Simulation summary

formula & space group & theory & electron effective mass [m0] \\
\hline
CdCo2Br6 & C2/m & r2SCAN+U+rVV10 & 7.30 \\
Mg2Zr5O12 & P-1 & r²SCAN & 5.00 \\
Ag3NbO4 & C2/c & r²SCAN & 1.80 \\
AgCl8K2Sn & P-1 & r2SCAN+rVV10 & 28.00 \\
C10H9ClN2O4 & P2_1 & r2SCAN+rVV10 & 27.00 \\
Ni5O6 & C2/m & r2SCAN+U & 1.40 \\
CeO5Rh2 & Pnma & r²SCAN & 26.00 \\
Rb2PbF6 (rubidium hexafluoroplumbate(IV)) & P-3m1 & r²SCAN & 1.00 \\
C4H5N3 & C2/c & r2SCAN+rVV10 & 3.80 \\
C7H12AgN5S3 & P-1 & r2SCAN+rVV10 & 2.50 \\
Cs2TeF7 & C2/c & r²SCAN & 12.00 \\
FrI6U & C2 & r2SCAN+U & 14.00 \\